{"formula": "hafnon (HfSiO4)", "case": "boron incorporated on the silicon sublattice neighboring phosphorus incorporated on the silicon sublattice, charge 0, Cs symmetry, local vibrational mode: the 3rd highest of 6, in a phonon gap", "xc": "HSE06 at r²SCAN's lattice", "remark": "its lab check passed, but had no case like this", "harmonic vibrational wavenumber [cm-1]": 839}
{"formula": "clean Si(001)-2×1", "case": "band of the twist of SiH2 bonded to Cl and Ge (one mode per cell) at the reacting site after the step SiH3Cl(g) → SiH2Cl* + H* (at the two atoms of one dimer (bare Si and bare Ge)), 2.4 nm² cell", "xc": "r²SCAN+rVV10", "remark": "the product may have lower forms", "ω_harm [cm-1]": 678, "ν̃_harm with H replaced by ²H [cm-1]": 488}
{"formula": "β-Si3N4(0001) with 6.0 NH2 and 6.0 NH per nm²", "case": "gain peak (mostly the N-H stretch of hydrogen-bonded NH bonded to two Si) in the infrared difference spectrum (after less before, reacting groups only, field normal to the surface, 20 cm-1 line width) of the step N-H* + B2H6 → N-B2H5* + H2, 1.5 nm² cell", "xc": "r²SCAN+rVV10", "remark": "such values missed their lab check in r2SCAN+rVV10; the product may have lower forms", "ω_harm [cm-1]": 3305}
{"formula": "pristine Ir(111) slab", "case": "band of the bend of IrH bonded to 9 Ir (the higher in wavenumber of 2 such; one mode per cell) at the reacting site after the step Pt(MeCp)Me3 → C9H15Pt* + H* (Pt(MeCp)Me3 dissociates at a C-H bond of the ring's methyl), in-plane cell area of 1.0 nm²", "xc": "PBEsol", "remark": "such values missed their lab check in r2SCAN+rVV10; the product may have lower forms", "ω_harm [cm-1]": 441}
{"formula": "hydroxylated hexagonal La2O3(0001) with 10.0 × 10¹⁴ OH per cm²", "case": "band of the O-H stretch of OH bonded to three La (7 modes per cell), in-plane cell area of 1.2 nm²", "xc": "r²SCAN+rVV10", "remark": "such values missed their lab check in r2SCAN+rVV10; one of several forms of this termination", "intensity-weighted band centre (harmonic) [cm-1]": 3795, "anharmonic frequency (Morse estimate) [cm-1]": 3607, "ν̃_harm with H replaced by ²H [cm-1]": 2762}
{"formula": "α-cristobalite SiO2(101) with 4.9 single silanols per nm²", "case": "band of the O-H stretch of weakly hydrogen-bonded OH bonded to Si (one mode per cell) at the reacting site before the step O-SiMe3* + SiH2Cl2 → O-SiH2Cl* + SiMe3Cl (earlier: SiMe3(NMe2) binds at O-H and loses NMe2 as HNMe2), 1.6 nm² cell", "xc": "rev-vdW-DF2", "remark": "such values missed their lab check in r2SCAN+rVV10", "ω_harm [cm-1]": 3535}
{"formula": "Mo(110) with 0.5 ML O in threefold hollows, (2×1)", "case": "band of the up-and-down vibration of H bonded to three Mo (mixed with the in-plane vibration of H bonded to three Mo; one mode per cell) at the reacting site after the step NH3 → NH2* + H* (NH3 dissociates at a bond to H), in-plane cell area of 1.1 nm²", "xc": "PBEsol", "remark": "such values missed their lab check in r2SCAN+rVV10; the product may have lower forms", "ω_harm [cm-1]": 1321}
{"formula": "wurtzite GaN", "case": "beryllium incorporated on the gallium sublattice neighboring an interstitial fluorine atom, charge -1, Cs symmetry, local vibrational mode: the 3rd highest of 7, mostly of atoms other than the defect's F and Be", "xc": "r2SCAN", "remark": "may lie within the host's longitudinal optical band", "harmonic vibrational wavenumber [cm-1]": 757}
{"formula": "rock-salt MgO", "case": "titanium incorporated on the magnesium sublattice neighboring an interstitial hydrogen atom, charge 0, C3v symmetry, local vibrational mode: the 2nd highest of 2, 2-fold degenerate", "xc": "r2SCAN", "harmonic vibrational wavenumber [cm-1]": 1553, "harmonic frequency from the reduced set of displacements used to compare functionals [cm-1]": 1569, "wavenumber ν̃ in the harmonic approximation for ²H on the defect's H site [cm-1]": 1120}
{"formula": "4H-SiC(0001) surface with each topmost Si atom terminated by one H", "case": "band of the bend of SiH bonded to three C (8 modes per cell) at the reacting site after the step Si-H* + Hf(NMe2)4 → Si-Hf(NMe2)3* + HNMe2, in-plane cell area of 1.0 nm²", "xc": "r²SCAN+rVV10", "remark": "the product may have lower forms; less sure, as it couples to atoms that were held", "intensity-weighted band centre (harmonic) [cm-1]": 781, "ν̃_harm with H replaced by ²H [cm-1]": 588}
{"formula": "Ge(100)-2×1 saturated with one SH and one H per dimer (SH groups aligned on one side of the row)", "case": "band of the bend of SH bonded to Ge (2 modes per cell) at the reacting site before the step S-H* + MoO2Cl2 → S-MoO2Cl* + HCl, in-plane cell area of 1.3 nm²", "xc": "rev-vdW-DF2", "intensity-weighted band centre (harmonic) [cm-1]": 704}
{"formula": "θ-Al2O3", "sg": "C2/m", "case": "N on O's site next to a vacancy of Al, charge 0, at a 3-fold site of O, Cs symmetry, local vibrational mode: the only one, mainly a stretch of O-N", "xc": "RPBE at r²SCAN's lattice", "remark": "its lab check passed, but had no case like this", "harmonic vibrational wavenumber [cm-1]": 1324}
{"formula": "Ru(0001) with hcp-site O at one-quarter-monolayer coverage in a (2×2) arrangement", "case": "band of the rock of CH3 bonded to Si (mixed with the antisymmetric Si-C stretch of CH3 bonded to Si; the 3rd highest in wavenumber of 3 such; 3 modes per cell) at the reacting site after the step SiMe3(NMe2) → SiMe3* + NMe2*, in-plane cell area of 1.0 nm²", "xc": "rev-vdW-DF2", "remark": "such values missed their lab check in r2SCAN+rVV10; the product may have lower forms", "intensity-weighted band centre (harmonic) [cm-1]": 667}
{"formula": "amorphous InGaZnO4 with 6.9 OH per nm²", "case": "band of the scissor of SiH2 bonded to two O (mixed with the Si-O stretch of O bonded to Ga and Si; one mode per cell) at the reacting site after the step O-SiH3* + H2O → O-SiH2(OH)* + H2 (earlier: SiH3(NiPr2) binds at O-H and loses NiPr2 as HNiPr2), 1.2 nm² cell", "xc": "r²SCAN+rVV10", "remark": "such values missed their lab check in r2SCAN+rVV10; one small patch, and a learned potential made the glass; the product may have lower forms", "ω_harm [cm-1]": 1021, "ν̃_harm with H replaced by ²H [cm-1]": 736}
{"formula": "pristine Ta(110) slab", "case": "band of the skeletal bend at CH bonded to two C and two Ta (mixed with the skeletal bend at Ta bonded to two C and 10 Ta; the higher in wavenumber of 2 such; one mode per cell) at the reacting site after the step RuCp2 → Ru(C5H5)* + C5H5*, in-plane cell area of 1.2 nm²", "xc": "r²SCAN+rVV10", "remark": "such values missed their lab check in r2SCAN+rVV10; the product may have lower forms", "ω_harm [cm-1]": 685, "ν̃_harm with H replaced by ²H [cm-1]": 676}
{"formula": "zinc-blende InP", "sg": "F-43m", "case": "N on P's site next to Si on In's site, charge +1, C3v symmetry, local vibrational mode: the 2nd highest of 6, 2-fold degenerate", "xc": "PBEsol at r²SCAN's lattice", "harmonic wavenumber for a supercell of 64 lattice sites with single-k-point sampling [cm-1]": 393}
{"formula": "hydroxylated monoclinic HfO2(001), with 7.6 bridging OH per nm²", "case": "band of the Hf-Cl stretch of Cl bonded to two Hf (one mode per cell) at the reacting site after the step O-H* + HfCl4 → O-HfCl3* + HCl, 1.1 nm² cell", "xc": "PBEsol", "remark": "such values missed their lab check in r2SCAN+rVV10; the product may have lower forms; less sure, as it couples to atoms that were held", "ω_harm [cm-1]": 311}
{"formula": "OH-terminated monoclinic ZrO2(-111) (4.5 bridging OH nm⁻²)", "case": "band of the rock of CH3 bonded to Si (the higher in wavenumber of 2 such; 3 modes per cell) at the reacting site after the step O-H* + SiMe3(NMe2) → O-SiMe3* + HNMe2, in-plane cell area of 1.3 nm²", "xc": "r²SCAN+rVV10", "remark": "such values missed their lab check in r2SCAN+rVV10; the product may have lower forms", "intensity-weighted band centre (harmonic) [cm-1]": 855, "ν̃_harm with H replaced by ²H [cm-1]": 736}
{"formula": "C", "sg": "Fd-3m", "case": "Mg on C's site next to interstitial H, charge -1, Cs symmetry, local vibrational mode: the highest of 4, mainly a stretch of C-H", "xc": "r2SCAN", "remark": "may depend on the cell's size and k-points; rough, as the stretch pulls hard on its neighbours", "harmonic vibrational wavenumber [cm-1]": 3897, "wavenumber ν̃ in the harmonic approximation for ²H on the defect's H site [cm-1]": 2832, "harmonic vibrational frequency with carbon-13 substituted for carbon-12 at a neighbouring site 1.03 Å from the defect's hydrogen atom [cm-1]": 3890}
{"formula": "pristine W(110) slab", "case": "band of the symmetric W-O stretch of O bonded to C and two W (one mode per cell) at the reacting site after the step Ru(dmbd)(CO)3 → Ru(dmbd)(CO)2* + CO* (dmbd = 2,3-dimethylbutadiene), in-plane cell area of 1.1 nm²", "xc": "r²SCAN+rVV10", "remark": "such values missed their lab check in r2SCAN+rVV10; the product may have lower forms", "ω_harm [cm-1]": 413, "ν̃_harm with H replaced by ²H [cm-1]": 415}
{"formula": "molybdenite (MoS2)", "sg": "P6_3/mmc", "case": "carbon incorporated on the sulfur sublattice neighboring chlorine incorporated on the sulfur sublattice, 2H polytype, at the measured lattice, charge +1, C3v symmetry, local vibrational mode: the highest of 2", "xc": "RPBE", "harmonic vibrational wavenumber [cm-1]": 624}